Crystal & Symmetry & Theory & Result \\
\hline
Sr2CaIrO6 & P21/c & r2SCAN meta-GGA & density 6.07 g/cm³; cohesive energy 5.35 eV/atom \\
Na2Hg(CO3)2 & R-3 & HSE06 hybrid DFT & theoretical band gap 3.4 eV \\
Rb2TlPdCl5 & Cmmm & r2SCAN meta-GGA & volume 31 Å³ per atom \\
Mg10Si2Sb2Te3 & C2 & DFT (PBE) & magnetic moment 0.0 μB per atom \\